{"compound": "Pr2LiRbS4", "space_group": "Cmcm, No. 63", "method": "r2SCAN+rVV10", "volume [Å³ per atom]": 26.2}
{"compound": "NiVB", "space_group": "Cmcm, No. 63", "method": "DFT (r2SCAN)", "volume [Å³ per atom]": 9.5}
{"compound": "YMg4", "space_group": "I4/m", "method": "DFT (r2SCAN)", "volume [Å³ per atom]": 24.6}
{"compound": "NpSc6O12", "space_group": "R-3, No. 148", "method": "DFT (r2SCAN)", "volume [Å³ per atom]": 11.8}
{"compound": "CuPd4Sb2", "space_group": "P4/mmm, No. 123", "method": "DFT (r2SCAN)", "volume [Å³ per atom]": 17.4}
{"compound": "LaRu2AsN", "space_group": "Cmcm", "method": "DFT (r2SCAN)", "volume [Å³ per atom]": 16.2}
{"compound": "In5La2Ge", "space_group": "Pbam, No. 55", "method": "DFT (r2SCAN)", "volume [Å³ per atom]": 26.2}
{"compound": "InRh2", "space_group": "Pnma, No. 62", "method": "DFT (r2SCAN)", "volume [Å³ per atom]": 15.6}
{"compound": "Au2RhMg8", "space_group": "C2/m, No. 12", "method": "DFT (r2SCAN)", "volume [Å³ per atom]": 19.0}
{"compound": "GaKSe2", "space_group": "C2/c, No. 15", "method": "r2SCAN+rVV10", "volume [Å³ per atom]": 28.0}
{"compound": "PuScSe2", "space_group": "R-3m, No. 166", "method": "DFT (r2SCAN)", "volume [Å³ per atom]": 22.9}
{"compound": "Pd12Ba2P7", "space_group": "P-3, No. 147", "method": "DFT (r2SCAN)", "volume [Å³ per atom]": 16.7}
{"compound": "Rb2CsAsBr6", "space_group": "P21/c, No. 14", "method": "r2SCAN+rVV10", "volume [Å³ per atom]": 37.5}
{"compound": "PuIn2LaTe4", "space_group": "P2/m, No. 10", "method": "r2SCAN+rVV10", "volume [Å³ per atom]": 35.5}
{"compound": "CuY6S4", "space_group": "Cmcm, No. 63", "method": "DFT (r2SCAN)", "volume [Å³ per atom]": 22.7}
{"compound": "NaCrSnF6", "space_group": "P-31c", "method": "r2SCAN+U", "volume [Å³ per atom]": 14.4}